hcp zirconium(10-10) surface, 8.3 Å film by DFT-PBEsol => E_surf 1.9 J/m^2 [experiment: Zr (α (hcp), P63/mmc): mean surface energy 1.9 J/m²]
wurtzite zinc(II) oxide(10-10) surface, 8.5 Å film by DFT (LDA) (remark: doubtful: it includes the strain energy of another functional's geometry) => E_surf 1.0 J/m^2
rock-salt YN (Fm-3m), (110) surface, 3.5 Å film by DFT-PBE => E_surf 1.6 J/m^2
Zr-Nb compound ZrNb2 (Fmmm, no. 69), (010) slab, 9.9 Å film by r2SCAN+SOC (remark: doubtful: it includes the strain energy of another functional's geometry) => E_surf 1.8 J/m^2
antimony(III) telluride(100) surface (Immm, no. 71), 6.5 Å film by SevenNet-l3i5 (machine-learned potential) => E_surf 0.2 J/m^2
Zn3SSeTe(11-20) surface (P3m1, no. 156), 8.2 Å film by PET-OMAD-S+D3(BJ) (machine-learned potential) => E_surf 0.6 J/m^2
zinc blende mercuric selenide(110) surface, 17.4 Å film by DFT-PBEsol => E_surf 0.2 J/m^2
Ge3C(11-20) surface (P-6m2, no. 187), 5.4 Å film by DFT-PBE (remark: doubtful: it includes the strain energy of another functional's geometry) => E_surf 0.2 J/m^2
titanium niobium oxide (TiNbO4) (Cmmm, no. 65), (100) slab, 9.9 Å film by DFT (LDA) (remark: doubtful: it includes the strain energy of another functional's geometry) => E_surf 1.3 J/m^2
α-quartz germania(0001) surface (P3_121, no. 152), 5.6 Å film by DFT-PBEsol (remark: doubtful: it includes the strain energy of another functional's geometry) => E_surf 1.8 J/m^2
copper germanium selenide(010) surface (Cc, no. 9), 5.9 Å film by MACE-MPA-0 (machine-learned potential) => E_surf 0.3 J/m^2
GaAlPSb (R3m), (11-20) surface, 8.3 Å film by DFT-PBEsol => E_surf 0.6 J/m^2
tantalum iron phosphide (TaFeP) (Pnma, no. 62), (001) slab, 3.4 Å film by DFT-PBEsol (remark: doubtful) => E_surf 3.0 J/m^2
tetragonal silver thiogallate(110) surface, 6.0 Å film by DFT-PBEsol => E_surf 0.4 J/m^2
FeSbS(010) surface (P2_1/c, no. 14), 11.7 Å film by DFT-PBE (remark: doubtful: it includes the strain energy of another functional's geometry) => E_surf 0.9 J/m^2
ordered Mg0.75Zn0.25O(110) surface (P4/mmm, no. 123), 10.6 Å film by MACE-MPA-0 (machine-learned potential) => E_surf 0.7 J/m^2
nickel telluride (Ni3Te2) (P2_1/m, no. 11), (010) slab, 3.8 Å film by DFT-r2SCAN (remark: doubtful: it includes the strain energy of another functional's geometry) => E_surf 0.8 J/m^2
titanium molybdenum nitride (TiMoN2) (P-3m1, no. 164), (11-20) slab, 9.9 Å film by DFT-PBE (remark: doubtful: it includes the strain energy of another functional's geometry) => E_surf 2.4 J/m^2
C54 titanium digermanide(010) surface (Fddd, no. 70), 13.0 Å film by PBE+rVV10L (remark: doubtful: it includes the strain energy of another functional's geometry) => E_surf 1.6 J/m^2
ordered Sr0.5Ca0.5H2(010) surface (Pmc2_1, no. 26), 13.9 Å film by BLYP+D3(BJ) => E_surf 1.0 J/m^2
niobium nickel silicide (NbNiSi) (F-43m, no. 216), (110) slab, 7.9 Å film by PET-OMat-S (machine-learned potential) => E_surf 1.8 J/m^2
TiSi (Cmmm), (010) surface, 8.3 Å film by DFT-PBEsol => E_surf 1.4 J/m^2
rock salt lutetium bismuthide(001) surface (Fm-3m, no. 225), 18.4 Å film by DFT-r2SCAN => E_surf 0.5 J/m^2
δ-NbNi3(100) surface, 4.2 Å film by DFT-r2SCAN => E_surf 2.4 J/m^2
AlBAsSb(11-20) surface (R3m, no. 160), 5.8 Å film by SevenNet-0 (machine-learned potential) => E_surf 0.1 J/m^2
t-zirconium dioxide(100) surface, 3.6 Å film by DFT-PBE => E_surf 0.9 J/m^2 [experiment: ZrO2 (tetragonal, P42/nmc): mean surface energy 0.9 J/m² (nanostructure, surface enthalpy, nanocrystalline samples, area from XRD crystallite size, oxide melt solution calorimetry)]
zinc-blende GaBi (F-43m), (110) surface, 4.6 Å film by WC => E_surf 0.4 J/m^2
ordered Mg0.5Zn0.5O(11-20) surface (R3m, no. 160), 8.2 Å film by DFT-PBE => E_surf 1.1 J/m^2
karelianite (vanadium(III) oxide), (0001) slab, 4.7 Å film by MACE-MPA-0 (machine-learned potential) => E_surf 1.3 J/m^2
niobium phosphide(11-20) surface (P-6m2, no. 187), 6.6 Å film by DFT-PBEsol => E_surf 2.6 J/m^2
Ga5AlN6 (P31m), (10-10) surface, 4.8 Å film by DFT-PBE => E_surf 1.7 J/m^2
sodium lanthanum sulfide(110) surface (I4_1/amd, no. 141), 4.1 Å film by PET-OMAD-S (machine-learned potential) => E_surf 0.6 J/m^2